Simulation summary

We ran r2SCAN-D4/SMD//B3LYP-D4 on the aqueous cleavage of the Si-N bond of Si(OH)3-NHSi(NH2)3 (a cluster model of silicon nitride) by water (helped by H3PO4) (3 further explicit waters, etchant at 1 mol/L, an alternative to the lowest path found, associative path) (remark: this method missed its lab check; ωB97M-V's Si-N barriers are far below those from measured etch rates) and found that its Gibbs energy barrier at 25 °C (largest rise from the reactants or any minimum reached first) is 71.7 kJ/mol.
We ran ωB97M-V/SMD//B3LYP-D4 with no outer waters on aqueous [Ce(C9H6NO)(H2O)6]²⁺ (square antiprismatic, doublet, ligand bound by 1 phenolic O and 1 ring N; ligand, in any protonation state: 8-hydroxyquinolinate) and found that its Wiberg bond order from Ce to the ligand's phenolic O is 0.61, its Wiberg bond order from Ce to the ligand's ring N is 0.31, its lowest Wiberg bond order from Ce to water is 0.27 and its highest Wiberg bond order from Ce to water is 0.30.
When an O atom (bonded to 2 In and 1 Ga; 3.71 Å from the defect) at interstitial H (charge +1; as a hydroxyl; nearest metals In at 2.5 Å, In at 2.7 Å, Ga at 2.7 Å, In at 2.7 Å and In at 2.9 Å) in In-Ga-O in the amorphous phase (In:Ga at. ratio 2:1) is calculated with r²SCAN (remark: such values missed their lab check; a learned potential made the glass), the quadrupole coupling C_Q of ¹⁷O is 4.60 MHz and the field-gradient asymmetry η is 0.73.
We ran optB88-vdW//rev-vdW-DF2 on atomic H adsorbed on Al/Sc-terminated Al3Sc(111) precovered with 2.5 Me-amd per nm² (2.03 nm² cell, Me-amd: N,N'-dimethylacetamidinate) (remark: the same calculation in rev-vdW-DF2 missed its lab check on clean surfaces) and found that its formation energy (against H2(g)) is -0.37 eV.
We ran r2SCAN + defect scattering theory on the N-vacancy pair (N<sub>i</sub>–Vac<sub>Ti</sub>) in titanium disilicide (#63) (remark: not checked against measurements) and found that its residual resistivity in the dilute limit (averaged over directions) is 83.6 μΩ cm per at.%, its residual resistivity in the dilute limit (along a) is 67.5 μΩ cm per at.%, its residual resistivity in the dilute limit (along b) is 140 μΩ cm per at.% and its residual resistivity in the dilute limit (along c) is 43.2 μΩ cm per at.%.
When an O atom (of a hydroxyl; neighbours Ga at 1.91 Å (which has 4 O), Ga at 1.98 Å (5 O), In at 2.50 Å (6 O); H at 0.983 Å; 0.98 Å from the defect) at interstitial H (charge +1; as a hydroxyl; nearest metals Ga at 2.4 Å, Ga at 2.5 Å, Ga at 2.8 Å, Ga at 2.8 Å and In at 3.2 Å) in amorphous In-Ga-Zn-O (In:Ga:Zn = 2:3:1) (1 eV broadening, energy scale calibrated to ZnO's measured peak) is calculated with r2SCAN with a full core hole (remark: not checked against measurements; a learned potential made the glass), the peak cross-section of the O K-edge absorption (1st of 2 peaks) is 1.32 Mb and the peak cross-section of the O K-edge absorption (2nd of 2 peaks) is 1.36 Mb.
When the pre-reaction complex for the gas-phase abstraction reaction MoO<sub>2</sub>Br<sub>2</sub> + GeH<sub>3</sub> → MoO<sub>2</sub>Br + GeH<sub>3</sub>Br (doublet) is calculated with ωB97X-D3(BJ), the Mo-Br distance (bond that the reaction breaks) is 2.43 Å, the Mo-Br Mayer bond order (bond that the reaction breaks) is 0.97, the Ge-Br distance (bond that the reaction forms) is 3.19 Å and the Ge-Br Mayer bond order (bond that the reaction forms) is 0.08.
We ran LAK on r2SCAN geometries on an O atom (bonded to 2 In, 1 Ga and 1 Zn; to 1 In, 1 Ga and 1 Zn without the defect; 3.05 Å from the defect) at an O vacancy holding one H (charge -1; as H on metal; the missing O was bonded to 2 In and 1 Ga; nearest metals Zn at 1.6 Å, Ga at 1.7 Å, In at 2.3 Å, In at 2.5 Å and In at 3.7 Å) in amorphous In-Ga-Zn-O (In:Ga:Zn = 1:2:1) (remark: such values missed their lab check; a learned potential made the glass; metals trap two of the electrons, and in HSE06 such forms are almost never as stable as charge +1) and found that its quadrupole coupling C_Q of ¹⁷O is 2.59 MHz.
We ran ωB97X-D3(BJ) on the product complex of the gas-phase protolysis Mo(N(CH3)2)4 + CH3CH(CH3)OH → Mo(CH3CH(CH3)O)(N(CH3)2)3 + HN(CH3)2 (singlet) and found that its entropy at 298 K and 1 bar relative to the separated reactants is -185.6 J/(mol K) and its total Hirshfeld charge on the first reactant's atoms is 0.13 e.
We ran ωB97M-V/SMD//B3LYP-D4 on the first saddle point for aqueous OH⁻ etching of the Si-O bond of Si(CH<sub>3</sub>)F<sub>2</sub>-OSiH<sub>3</sub>, modelling a low-k organosilicate (3 further explicit waters, etchant at 1 mol/L, associative path; at this point: Si-O forms and H transfer) and found that its Si-O Wiberg bond order (bond to the leaving group) is 0.77, its intrinsic atomic orbital charge on the central Si is 1.96 e, its intrinsic atomic orbital charge on the leaving O is -1.01 e and its Si-O Wiberg bond order (forming bond) is 0.04.
We ran rev-vdW-DF2 on an ordered monolayer of the phosphonic acid C8H19O3P (R-PO(OH)2 → RPO3* + H2, R = octyl) on adsorbate-free Al(111) surface (3.63 molecules per nm², 1 per cell) (remark: not checked against measurements; a thicker slab binds a little more weakly) and found that its reaction energy per molecule (from the uncoated surface and the gas, negative if favourable) is -3.77 eV and its reaction energy per area (from the uncoated surface and the gas, negative if favourable) is -13.7 eV/nm².
We ran HSE06 on r2SCAN+rVV10 geometries on polar orthorhombic (Pca21) ZrO2 ((011) film at 0% biaxial strain, uniform polarization reversal through the tetragonal structure) (remark: not checked against measurements) and found that its switching barrier is 42.1 meV per formula unit.
We ran rev-vdW-DF2 on CH<sub>3</sub>N(CH<sub>3</sub>)CH<sub>2</sub>C(CH<sub>3</sub>)O on Al/Ni-terminated NiAl(110) with 2.4 dmap nm⁻² preadsorbed (1.64 nm² cell, dmap: 1-dimethylamino-2-propoxide) (remark: this method missed its lab check on clean surfaces; the layer has a lower arrangement that the search missed) and found that its adsorption energy (negative if bound) is -0.49 eV.
When atomic silicon incorporated interstitially just below the (110)-oriented Nb surface (1.6 Si atoms/nm², most stable site 2.15 to 4.3 Å deep) is calculated with BEEF-vdW on rescaled rev-vdW-DF2 geometries (remark: the same calculation in rev-vdW-DF2 missed its lab check on pure metals; metastable, as a structure with a displaced host atom lies lower), the absorption energy (Si taken from solid Si, negative if exothermic) is 1.84 eV and the energy relative to Si on the surface is 2.25 eV.
When a free-standing (001) slab of monoclinic (P21/c) HfO<sub>2</sub> with 6 cation layers (2×1 cell, bare, doped with 2 Sc for Hf and 1 O vacancy per 53 Å² cell, dopants in the middle layers) is calculated with r2SCAN+rVV10 (remark: not checked against measurements), the solution energy (taking up bixbyite Sc2O3 and giving off monoclinic HfO2) is 0.811 eV per Sc and the magnitude of the change on doping in the vacuum-level step is 0.48 eV.
We ran HSE06 on r2SCAN geometries on P on the C sublattice at the Si-terminated core of the Frank partial dislocation of vacancy character in carborundum (#186) (4H polytype, Burgers vector 1/4[0001], line along ⟨11-20⟩, fault plane (0001), lowest core structure found, one defect per 12.3 Å of line) (remark: not checked against measurements) and found that its most stable charge state (at the core, Fermi level at mid-gap) is 1 e and its most stable charge state (in the bulk, Fermi level at mid-gap) is 1 e.
We ran PBEsol on rescaled r2SCAN geometries on interstitial C in IrO2 (P42/mnm) (C takes a site of O and pushes that atom out, under 1 bar each of CH4 and H2, if no compound forms) (remark: not checked against measurements) and found that its log10 of the solubility in C atoms per host atom (100 °C) is -58.9, its log10 of the solubility in C atoms per host atom (400 °C) is -30.4 and its log10 of the solubility in C atoms per host atom (800 °C) is -16.9.
When the aqueous oxidation of the Si-H bond of SiH(NH2)2-H (a cluster model of hydrogen-rich nitride or polysilazane) by HO2⁻ (3 further explicit waters, etchant at 1 mol/L, an alternative to the lowest path found, multistep oxidation) is calculated with LC-ωPBE-D3(BJ)/SMD//B3LYP-D4 (remark: this method missed its lab check), the Gibbs energy barrier at 25 °C (largest rise from the reactants or any minimum reached first) is 94.5 kJ/mol.
When a lone Mn adatom at a square-microfaceted A step on Ni(111) is calculated with RPBE, the energy at the step's foot relative to the terrace is -0.729 eV.
We ran r²SCAN on an O atom (bonded to 1 Ga and 2 Zn; 3.79 Å from the defect) at an O vacancy holding two H (charge +2; as one H on metal and a hydroxyl; the missing O was bonded to 2 Ga and 2 Zn; nearest metals Ga at 1.7 Å, Ga at 2.3 Å, Zn at 2.4 Å, Zn at 2.5 Å and Ga at 3.5 Å) in amorphous Ga-Zn oxide (Ga:Zn = 2:1) (remark: such values missed their lab check; a learned potential made the glass) and found that its quadrupole coupling C_Q of ¹⁷O is 4.30 MHz and its field-gradient asymmetry η is 0.25.
We ran r2SCAN+rVV10 on initially bare Rh(100), after adsorbing 7.0 Cl per nm² (1.15 nm² cell) (remark: from a provisional projection; its electronic state is in doubt; r2SCAN+rVV10's magnetism here may be an artefact) and found that its mean ICOHP of the intact back bonds to Rh before the modification (surface Rh bonded to 2 Cl of the added atoms) is -1.33 eV and its mean ICOHP of the intact back bonds to Rh after the modification (surface Rh bonded to 2 Cl of the added atoms) is -1.19 eV.
When the reaction Si2H6(g) → SiH3* + SiH3* (dissociative adsorption; SiH3 goes to the Al atom and SiH3 to the As atom) at two bonded surface atoms (bare Al and bare As) on clean AlAs(110) (1.36 nm² cell) is calculated with transition-state theory on r2SCAN+rVV10 (remark: this method missed its lab check on barriers), the log10 of the rate of crossing the barrier in s⁻¹ (from the gas at 1 Torr, per free site, 400 °C) is -3.0, the log10 of the rate of crossing the barrier in s⁻¹ (from the gas at 1 Torr, per free site, 550 °C) is -2.1, the log10 of the rate of crossing the barrier in s⁻¹ (from the gas at 1 Torr, per free site, 700 °C) is -1.5, the log10 of the rate constant of crossing the barrier in s⁻¹ (from the adsorbed state, 400 °C) is 2.6, the log10 of the rate constant of crossing the barrier in s⁻¹ (from the adsorbed state, 550 °C) is 4.5 and the log10 of the rate constant of crossing the barrier in s⁻¹ (from the adsorbed state, 700 °C) is 5.7.
When the reaction Si-O + H2 → Si-H + H-O of one molecule with one Si-O bond in amorphous SiOₓ with x = 1.5 (modelled as Si44O66) (at one 1.65 Å bond picked for a low product, with the attacked Si bonded to 2 O and 2 Si, and the leaving O to 2 Si at an angle of 153° to the bond) is calculated with r2SCAN on r2SCAN+rVV10 geometries (remark: not checked against measurements; the glass is a bond-switching model), the energy of the molecule beside the bond before it reacts (relative to the free gas and the empty glass) is 0.13 eV.
We ran optB86b-vdW on r2SCAN geometries on Pd on Rh's site in RhSi (Pnma) (remark: not checked against measurements) and found that its solution energy (against bulk Pd and bulk Rh) is 0.43 eV.